Simulation summary

With r2SCAN with semicore states, we obtain for an O atom (bonded to 3 In and 1 Zn at 2.17 to 2.38 Å) in amorphous indium gallium zinc oxide with an atomic ratio of In:Ga:Zn = 5:1:3 (no defects, quench #1) (remark: such values missed their lab check; a learned potential made the glass) a C_Q (e²qQ/h) of ¹⁷O of -2.52 MHz.
Calculations on an O atom (bonded to 4 Zn; 3.23 Å from the defect) at interstitial H (charge -1; as a hydroxyl; nearest metals In at 2.5 Å, In at 2.5 Å, In at 2.6 Å, Zn at 2.9 Å and Ga at 3.1 Å) in glassy InGaZnO4 with HSE06 on r2SCAN geometries (remark: such values missed their lab check; a learned potential made the glass; metals trap two of the electrons, and in HSE06 such forms are almost never as stable as charge +1; includes a lasting rearrangement of the glass) yield a C_Q (e²qQ/h) of ¹⁷O of 2.45 MHz.
With DFT-r2SCAN, we obtain for an O atom (bonded to 3 Ga; 3.58 Å from the defect) at interstitial H (charge -1; as a hydroxyl; nearest metals In at 2.7 Å, In at 2.7 Å, In at 2.7 Å, Ga at 2.8 Å and In at 3.2 Å) in amorphous indium gallium oxide with an atomic In:Ga ratio of 3:1 (remark: such values missed their lab check; a learned potential made the glass; metals trap two of the electrons, and in HSE06 such forms are almost never as stable as charge +1; includes a lasting rearrangement of the glass) a C_Q (e²qQ/h) of ¹⁷O of 6.89 MHz and an asymmetry parameter η of the electric field gradient tensor of 0.17.
With HSE06 on r2SCAN geometries, we obtain for an O atom (bonded to 4 Zn; 3.27 Å from the defect) (the higher in coupling of 2 such) at an O vacancy (charge +2; the missing O was bonded to 4 Zn; nearest metals Zn at 1.9 Å, Zn at 2.3 Å, Zn at 2.3 Å, Zn at 2.6 Å and Zn at 3.1 Å) in amorphous indium zinc oxide with an atomic In:Zn ratio of 1:5 (remark: such values missed their lab check; a learned potential made the glass) a C_Q (e²qQ/h) of ¹⁷O of -1.47 MHz.
Calculations on an O atom (bonded to 1 In and 2 Ga at 1.83 to 2.10 Å) in amorphous In-Ga oxide (In:Ga = 1:1) (defect-free, quenched sample 4) with LAK on r2SCAN geometries (remark: such values missed their lab check; a learned potential made the glass) yield a C_Q (e²qQ/h) of ¹⁷O of 5.96 MHz.
With HSE06 on r2SCAN geometries, we obtain for an O atom (bonded to 2 Ga and 1 Zn at 1.84 to 1.97 Å) (the lower in coupling of 2 such) in amorphous indium gallium zinc oxide with an atomic ratio of In:Ga:Zn = 1:1:2 (no defects, quench #5) (remark: such values missed their lab check; a learned potential made the glass) a C_Q (e²qQ/h) of ¹⁷O of 4.24 MHz.
With r2SCAN with semicore states, we obtain for an O atom (bonded to 2 In and 1 Ga at 1.83 to 2.16 Å) in amorphous In-Ga-Zn oxide (In:Ga:Zn = 4:1:1) (defect-free, quenched sample 3) (remark: such values missed their lab check; a learned potential made the glass) a C_Q (e²qQ/h) of ¹⁷O of 4.39 MHz.
With LAK on r2SCAN geometries, we obtain for an O atom (bonded to 1 In, 1 Ga and 1 Zn at 1.92 to 2.16 Å) in amorphous indium gallium zinc oxide with an atomic ratio of In:Ga:Zn = 1:2:1 (no defects, quench #1) (remark: such values missed their lab check; a learned potential made the glass) a C_Q (e²qQ/h) of ¹⁷O of 4.96 MHz.
With HSE06 on r2SCAN geometries, we obtain for an O atom (bonded to 1 Ga and 2 Zn; 2.79 Å from the defect) at interstitial H (charge -1; as H on metal; nearest metals In at 1.8 Å, Ga at 2.4 Å, Zn at 2.6 Å, Zn at 2.7 Å and Ga at 3.3 Å) in amorphous In-Ga-Zn oxide (In:Ga:Zn = 1:1:4) (remark: such values missed their lab check; a learned potential made the glass; usually not the lowest form at this charge) a C_Q (e²qQ/h) of ¹⁷O of 4.85 MHz.
Calculations on an O atom (bonded to 1 In and 2 Ga; to 1 In and 3 Ga without the defect; 2.18 Å from the defect) at an O vacancy holding two H (charge 0; as two H on metals; the missing O was bonded to 2 In and 1 Ga; nearest metals In at 1.8 Å, Ga at 2.1 Å, In at 2.4 Å, Ga at 3.1 Å and Zn at 3.4 Å) in amorphous indium gallium zinc oxide with an atomic ratio of In:Ga:Zn = 3:1:2 with LAK on r2SCAN geometries (remark: such values missed their lab check; a learned potential made the glass; includes a lasting rearrangement of the glass) yield a C_Q (e²qQ/h) of ¹⁷O of 2.62 MHz.
With HSE06 on r2SCAN geometries, we obtain for an O atom (bonded to 1 Ga and 2 Zn; 3.24 Å from the defect) at interstitial H (charge -1; as a hydroxyl; nearest metals Ga at 2.4 Å, In at 2.7 Å, In at 2.8 Å, Ga at 3.1 Å and Zn at 3.4 Å) in amorphous indium gallium zinc oxide with an atomic ratio of In:Ga:Zn = 1:3:2 (remark: such values missed their lab check; a learned potential made the glass; metals trap two of the electrons, and in HSE06 such forms are almost never as stable as charge +1) a C_Q (e²qQ/h) of ¹⁷O of 4.95 MHz.
With DFT-r2SCAN, we obtain for an O atom (bonded to 2 In, 1 Ga and 1 Zn; 3.92 Å from the defect) at an O vacancy (charge +2; the missing O was bonded to 2 In and 1 Zn; nearest metals In at 2.5 Å, In at 2.5 Å, Zn at 2.6 Å, Ga at 2.7 Å and Ga at 3.4 Å) in amorphous In-Ga-Zn oxide (In:Ga:Zn = 2:1:1) (remark: such values missed their lab check; a learned potential made the glass) a C_Q (e²qQ/h) of ¹⁷O of -1.45 MHz and an asymmetry parameter η of the electric field gradient tensor of 0.47.
With HSE06 on r2SCAN geometries, we obtain for an O atom (bonded to 3 In and 1 Zn; 3.14 Å from the defect) at an O vacancy (charge 0; the missing O was bonded to 4 In; nearest metals In at 1.7 Å, In at 1.8 Å, In at 2.5 Å, Zn at 2.9 Å and In at 2.9 Å) in amorphous indium zinc oxide with an atomic In:Zn ratio of 1:2 (remark: such values missed their lab check; a learned potential made the glass; includes a lasting rearrangement of the glass) a C_Q (e²qQ/h) of ¹⁷O of 2.61 MHz.
Calculations on an O atom (bonded to 3 In; 2.72 Å from the defect) at an O vacancy holding one H (charge +1; as H on metal; the missing O was bonded to 2 In and 2 Zn; nearest metals Zn at 2.2 Å, In at 2.2 Å, Zn at 2.6 Å, Zn at 2.6 Å and In at 2.7 Å) in amorphous indium gallium zinc oxide with an atomic ratio of In:Ga:Zn = 5:1:6 with HSE06 on r2SCAN geometries (remark: such values missed their lab check; a learned potential made the glass) yield a C_Q (e²qQ/h) of ¹⁷O of 3.35 MHz.
With LAK on r2SCAN geometries, we obtain for an O atom (bonded to 2 In and 1 Ga; 3.67 Å from the defect) at interstitial H (charge -1; as a hydroxyl; nearest metals Ga at 2.4 Å, In at 2.5 Å, In at 2.8 Å, Ga at 2.9 Å and Ga at 3.0 Å) in amorphous In-Ga oxide (In:Ga = 1:2) (remark: such values missed their lab check; a learned potential made the glass; it may ionize in a larger cell; metals trap two of the electrons, and in HSE06 such forms are almost never as stable as charge +1) a C_Q (e²qQ/h) of ¹⁷O of 4.88 MHz.
With LAK on r2SCAN geometries, we obtain for an O atom (bonded to 2 In, 1 Ga and 1 Zn; 3.85 Å from the defect) at interstitial H (charge -1; as a hydroxyl; nearest metals Zn at 2.6 Å, Ga at 2.6 Å, In at 2.8 Å, Ga at 2.9 Å and Zn at 3.3 Å) in amorphous indium gallium zinc oxide with an atomic ratio of In:Ga:Zn = 3:2:1 (remark: such values missed their lab check; a learned potential made the glass; metals trap two of the electrons, and in HSE06 such forms are almost never as stable as charge +1; includes a lasting rearrangement of the glass) a C_Q (e²qQ/h) of ¹⁷O of 1.92 MHz.
With DFT-r2SCAN, we obtain for an O atom (bonded to 1 In, 1 Ga and 1 Zn at 1.80 to 2.09 Å) (the higher in coupling of 2 such) in amorphous indium gallium zinc oxide with an atomic ratio of In:Ga:Zn = 2:2:1 (no defects, quench #4) (remark: such values missed their lab check; a learned potential made the glass) a C_Q (e²qQ/h) of ¹⁷O of 4.83 MHz and an asymmetry parameter η of the electric field gradient tensor of 0.77.
With r2SCAN with semicore states, we obtain for an O atom (bonded to 3 Ga at 1.80 to 1.93 Å) in amorphous indium gallium zinc oxide with an atomic ratio of In:Ga:Zn = 1:4:1 (no defects, quench #2) (remark: such values missed their lab check; a learned potential made the glass) a C_Q (e²qQ/h) of ¹⁷O of 4.13 MHz.
Calculations on an O atom (bonded to 4 In at 2.16 to 2.50 Å) in amorphous indium gallium zinc oxide with an atomic ratio of In:Ga:Zn = 3:1:1 (no defects, quench #4) with LAK on r2SCAN geometries (remark: such values missed their lab check; a learned potential made the glass) yield a C_Q (e²qQ/h) of ¹⁷O of 2.37 MHz.
With LAK on r2SCAN geometries, we obtain for an O atom (bonded to 2 In and 1 Zn at 1.93 to 2.08 Å) in amorphous indium zinc oxide with an atomic In:Zn ratio of 1:1 (no defects, quench #3) (remark: such values missed their lab check; a learned potential made the glass) a C_Q (e²qQ/h) of ¹⁷O of 3.58 MHz.
With LAK on r2SCAN geometries, we obtain for an O atom (bonded to 2 In, 1 Ga and 1 Zn; to 1 In, 1 Ga and 1 Zn without the defect; 3.12 Å from the defect) at interstitial H (charge +1; as a hydroxyl; nearest metals Ga at 2.4 Å, Zn at 2.5 Å, In at 2.5 Å, Zn at 2.7 Å and In at 2.7 Å) in amorphous indium gallium zinc oxide with an atomic ratio of In:Ga:Zn = 4:2:3 (remark: such values missed their lab check; a learned potential made the glass) a C_Q (e²qQ/h) of ¹⁷O of 4.39 MHz.
With LAK on r2SCAN geometries, we obtain for an O atom (neighbours Ga at 1.81 Å (which has 4 O), Ga at 1.81 Å (4 O); 2.89 Å from the defect) at an O vacancy (charge 0; the missing O was bonded to 3 Ga; nearest metals Ga at 1.4 Å, Ga at 1.5 Å, Ga at 2.3 Å, Ga at 3.2 Å and Ga at 3.6 Å) in amorphous Ga2O3 (remark: such values missed their lab check; a learned potential made the glass) a C_Q (e²qQ/h) of ¹⁷O of 4.86 MHz and an asymmetry parameter η of the electric field gradient tensor of 0.78.
With DFT-r2SCAN, we obtain for an O atom (bonded to 3 Ga; 3.86 Å from the defect) at interstitial H (charge -1; as H on metal; nearest metals Zn at 1.7 Å, Ga at 1.7 Å, Zn at 3.1 Å, Ga at 3.2 Å and Zn at 3.2 Å) in amorphous gallium zinc oxide with an atomic Ga:Zn ratio of 5:1 (remark: such values missed their lab check; a learned potential made the glass; usually not the lowest form at this charge; includes a lasting rearrangement of the glass) a C_Q (e²qQ/h) of ¹⁷O of 3.00 MHz and an asymmetry parameter η of the electric field gradient tensor of 0.75.
Calculations on an O atom (bonded to 3 Ga at 1.89 to 1.91 Å) (the lower in coupling of 2 such) in amorphous In-Ga oxide (In:Ga = 1:5) (defect-free, quenched sample 1) with LAK on r2SCAN geometries (remark: such values missed their lab check; a learned potential made the glass) yield a C_Q (e²qQ/h) of ¹⁷O of 4.17 MHz.